- La<sub>3</sub>Au<sub>2</sub>N [C2/c, monoclinic]: r2SCAN meta-GGA ε<sub>2</sub> at 3 eV excluding the intraband (Drude) term 8.4, ε<sub>2</sub> at 5 eV excluding the intraband (Drude) term 7.8
- Bi<sub>3</sub>S<sub>4</sub>Cl [C2/m, monoclinic]: r²SCAN+rVV10 conduction-band density-of-states effective mass 0.18 m_e, N<sub>c</sub> at 300 K 1.9e+18 cm^-3, ΔE to next CB 0.78 eV, m<sub>h</sub> 0.38 m_e, hole DOS effective mass 0.50 m_e, effective density of states for holes at T = 300 K 8.8e+18 cm^-3
- Sc<sub>4</sub>NiRh<sub>2</sub>Ag [R-3m, rhombohedral]: r2SCAN meta-GGA color coordinate L* 68, color coordinate a* 13, CIE 1976 b* coordinate 9, C* value in CIELAB color space 16
- MgFeV(P<sub>2</sub>O<sub>7</sub>)<sub>2</sub> [P1, triclinic]: r²SCAN+U shifted to the HSE06 gap n(589 nm) at 34° from the b axis 1.66, 589 nm refractive index for polarization 22° off the c-axis 1.69, refractive index at 589 nm in a direction 26° from the a axis 1.72